Simulation summary

Ba3Y4O9 (R3) | TASK | calculated energy difference ΔEg between the smallest direct and fundamental band gaps in TASK 0.07 eV
TiFeRuSi (F-43m) | TASK | calculated energy difference ΔEg between the smallest direct and fundamental band gaps in TASK 0.05 eV
LiBeN (P4/nmm, No. 129) | TASK | calculated energy difference ΔEg between the smallest direct and fundamental band gaps in TASK 0.31 eV
strontium hexafluorophosphate (Sr(PF6)2) (P-4m2, No. 115) | TASK | calculated energy difference ΔEg between the smallest direct and fundamental band gaps in TASK 0.02 eV
α-silver gallate (R-3m, No. 166) | TASK | calculated energy difference ΔEg between the smallest direct and fundamental band gaps in TASK 1.22 eV
HgSnCl6 (P312, No. 149) | TASK | calculated energy difference ΔEg between the smallest direct and fundamental band gaps in TASK 0.40 eV
BaY2PtO5 (P4/mbm, No. 127) | TASK | calculated energy difference ΔEg between the smallest direct and fundamental band gaps in TASK 0.07 eV
sodium hexachlorotitanate(IV) (Na2TiCl6) (P-31m, No. 162) | TASK | calculated energy difference ΔEg between the smallest direct and fundamental band gaps in TASK 0.00 eV
Cs2ZnCl4 (P21/m) | TASK | calculated energy difference ΔEg between the smallest direct and fundamental band gaps in TASK 0.00 eV
sodium hexafluoroscandate (Na3ScF6) (R3, No. 146) | TASK | calculated energy difference ΔEg between the smallest direct and fundamental band gaps in TASK 0.01 eV
cubic double perovskite barium yttrium niobate | TASK | calculated energy difference ΔEg between the smallest direct and fundamental band gaps in TASK 0.00 eV
layered lithium cobaltate (R-3m, No. 166) | TASK | calculated energy difference ΔEg between the smallest direct and fundamental band gaps in TASK 0.04 eV
KIn3Cl4 (P21/m) | TASK | calculated energy difference ΔEg between the smallest direct and fundamental band gaps in TASK 0.24 eV
tetragonal zirconium oxide sulfide (P4/nmm, No. 129) | TASK | calculated energy difference ΔEg between the smallest direct and fundamental band gaps in TASK 0.00 eV
YTeBr (Pmmn, No. 59) | TASK | calculated energy difference ΔEg between the smallest direct and fundamental band gaps in TASK 0.21 eV
In3SnCl5 (Pc, No. 7) | TASK | calculated energy difference ΔEg between the smallest direct and fundamental band gaps in TASK 0.00 eV
ZnSc2Ga2O7 (R3m, No. 160) | TASK | calculated energy difference ΔEg between the smallest direct and fundamental band gaps in TASK 0.00 eV
YTeCl (Pmmn) | TASK | calculated energy difference ΔEg between the smallest direct and fundamental band gaps in TASK 0.39 eV
LiAlSiO4 (Imma, No. 74) | TASK | calculated energy difference ΔEg between the smallest direct and fundamental band gaps in TASK 0.00 eV
Li2SnCl6 (P-31m, No. 162) | TASK | calculated energy difference ΔEg between the smallest direct and fundamental band gaps in TASK 0.06 eV
GaTeCl (Pnnm) | TASK | calculated energy difference ΔEg between the smallest direct and fundamental band gaps in TASK 0.14 eV
lithium zinc chloride (Li2ZnCl4) (Fd-3m, No. 227) | TASK | calculated energy difference ΔEg between the smallest direct and fundamental band gaps in TASK 0.00 eV
BaCCl (C2/m, No. 12) | TASK | calculated energy difference ΔEg between the smallest direct and fundamental band gaps in TASK 0.15 eV
BaY2PdO5 (P4/mbm, No. 127) | TASK | calculated energy difference ΔEg between the smallest direct and fundamental band gaps in TASK 0.08 eV